{"formula": "heavily As-doped 4H-SiC (P6_3mc) with 2.08% substitution on the C sublattice (1.0×10²¹ cm⁻³)", "case": "neutral dopant in a periodic supercell, hexagonal site with 4 Si neighbors, undoped r2SCAN lattice parameters, 3m site symmetry, without SOC", "xc": "TASK on r2SCAN geometries", "remark": "not checked against measurements; another form is close in energy, and other methods may prefer it", "Fermi level above the conduction band edge (undoped host with as many electrons in rigid bands) [eV]": 0.380, "density of states at the Fermi level (undoped host with as many electrons in rigid bands) [per eV per cm³]": 6.1e+21}
{"formula": "GaN (P63mc) with S on 1.39% of the N sites (6.1×10²⁰ cm⁻³)", "case": "periodic array of neutral dopants, at the undoped r2SCAN lattice, no spin-orbit coupling", "xc": "r2SCAN", "remark": "not checked against measurements", "Fermi level above the conduction band edge (undoped host with as many electrons in jellium) [eV]": 0.970}
{"formula": "3C-SiC (F-43m) containing 1.5×10²¹ cm⁻³ of substitutional Sb_C (3.12% of the C sublattice)", "case": "neutral dopants in a periodic supercell, undoped r2SCAN lattice parameters, without SOC", "xc": "TASK on r2SCAN geometries", "remark": "not checked against measurements; the Fermi level is uncertain", "Fermi level above the conduction band edge [eV]": 0.512}
{"formula": "R3m InGaZnO4 with Zr substituted for 6.25% of the Ga atoms (7.7×10²⁰ cm⁻³)", "case": "crystalline, separate Ga and Zn layers, periodic dopants (q = 0), undoped r2SCAN cell, w/o SOC", "xc": "r2SCAN", "remark": "not checked against measurements", "Fermi level above the conduction band edge (undoped host with as many electrons in jellium) [eV]": 1.003}
{"formula": "2H-MoSe2 (P63/mmc) doped on the Se site to Cl/(Cl + Se) = 6.25% (2.0×10²¹ cm⁻³)", "case": "layered bulk, periodic dopants (q = 0), undoped r2SCAN+rVV10 cell, w/o SOC", "xc": "r2SCAN on r2SCAN+rVV10 geometries", "remark": "not checked against measurements; the sampled k-points may miss some valleys", "Fermi level above the conduction band edge (undoped host with as many electrons in jellium) [eV]": 0.240}
{"formula": "Si3Ge (P-4m2) with As on 2.08% of the Ge sites (2.5×10²⁰ cm⁻³)", "case": "ordered alloy, periodic array of neutral dopants, at the undoped r2SCAN lattice, no spin-orbit coupling", "xc": "TASK on r2SCAN geometries", "remark": "not checked against measurements", "Fermi level above the conduction band edge (undoped host with as many electrons in rigid bands) [eV]": 0.297, "density of states at the Fermi level (undoped host with as many electrons in rigid bands) [per eV per cm³]": 2.2e+21}
{"formula": "GaN (space group P63mc) with 2.08% Si occupancy of the Ga sites (9.2×10²⁰ Si atoms per cm³)", "case": "neutral dopants in a periodic supercell, undoped r2SCAN lattice parameters, without SOC", "xc": "HSE06 on r2SCAN geometries", "remark": "not checked against measurements", "Fermi level above the conduction band edge (undoped host with as many electrons in rigid bands) [eV]": 1.159, "density of states at the Fermi level (undoped host with as many electrons in rigid bands) [per eV per cm³]": 1.6e+21}
{"formula": "Ga-doped ZnO (P63mc, 6.25% of Zn sites substituted, 2.6×10²¹ cm⁻³)", "case": "neutral dopants in a periodic supercell, undoped r2SCAN lattice parameters, without SOC", "xc": "r2SCAN", "remark": "not checked against measurements", "Fermi level above the conduction band edge (undoped host with as many electrons in jellium) [eV]": 1.785}
{"formula": "InAs (F-43m) with Sn on 6.25% of the In sites (1.1×10²¹ cm⁻³)", "case": "periodic array of neutral dopants, at the undoped r2SCAN+rVV10 lattice, no spin-orbit coupling", "xc": "r2SCAN", "remark": "not checked against measurements; the sampled k-points may miss some valleys", "Fermi level above the conduction band edge (undoped host with as many electrons in jellium) [eV]": 1.451}
{"formula": "As-substituted Si3Ge (P-4m2, 1.56% of Ge atoms replaced, dopant density 1.9×10²⁰ cm⁻³)", "case": "ordered alloy phase, periodic dopants in the neutral charge state, undoped r2SCAN lattice vectors, spin-orbit effects omitted", "xc": "r2SCAN", "remark": "not checked against measurements; the sampled k-points may miss some valleys", "Fermi level above the conduction band edge [eV]": 0.231}
{"formula": "As-substituted Si3Ge (P-4m2, 6.25% of Ge atoms replaced, dopant density 7.5×10²⁰ cm⁻³)", "case": "ordered alloy phase, periodic dopants in the neutral charge state, undoped r2SCAN lattice vectors, spin-orbit effects omitted", "xc": "TASK on r2SCAN geometries", "remark": "not checked against measurements", "Fermi level above the conduction band edge (undoped host with as many electrons in rigid bands) [eV]": 0.456, "density of states at the Fermi level (undoped host with as many electrons in rigid bands) [per eV per cm³]": 4e+21}
{"formula": "β-phase Ga2O3 (C2/m) at a doping level of 3.2×10²¹ cm⁻³ (Nb substituting for 8.33% of the Ga atoms)", "case": "ordered neutral dopants, site CN = 6 (O neighbors), undoped-host lattice (r2SCAN), site sym. m, w/o SOC", "xc": "LAK on r2SCAN geometries", "remark": "not checked against measurements; dopant states pin the Fermi level, so the carrier count is an estimate", "Fermi level above the conduction band edge [eV]": 0.472}
{"formula": "Ge (Fd-3m) with P on 1.85% of the Ge sites (8.1×10²⁰ cm⁻³)", "case": "periodic array of neutral dopants, at the undoped r2SCAN lattice, no spin-orbit coupling, conduction band edge taken at L", "xc": "LAK on r2SCAN geometries", "remark": "not checked against measurements; the sampled k-points may miss some valleys", "Fermi level above the conduction band edge (undoped host with as many electrons in jellium) [eV]": 0.397}
{"formula": "β-Ga2O3 (C2/m) with Si on 8.33% of the Ga sites (3.2×10²¹ cm⁻³)", "case": "periodic array of neutral dopants, site beside 4 O, at the undoped r2SCAN lattice, no spin-orbit coupling", "xc": "HSE06 on r2SCAN geometries", "remark": "not checked against measurements", "Fermi level above the conduction band edge [eV]": 1.984}
{"formula": "3C-SiC (F-43m) containing 1.8×10²¹ cm⁻³ of substitutional Bi_C (3.7% of the C sublattice)", "case": "neutral dopants in a periodic supercell, undoped r2SCAN lattice parameters, without SOC", "xc": "r2SCAN", "remark": "not checked against measurements", "Fermi level above the conduction band edge (undoped host with as many electrons in jellium) [eV]": 0.712}
{"formula": "InAs (F-43m) with Si on 1.56% of the In sites (2.8×10²⁰ cm⁻³)", "case": "periodic array of neutral dopants, at the undoped r2SCAN+rVV10 lattice, no spin-orbit coupling", "xc": "TASK on r2SCAN geometries", "remark": "not checked against measurements", "Fermi level above the conduction band edge (undoped host with as many electrons in rigid bands) [eV]": 1.131, "density of states at the Fermi level (undoped host with as many electrons in rigid bands) [per eV per cm³]": 1.2e+21}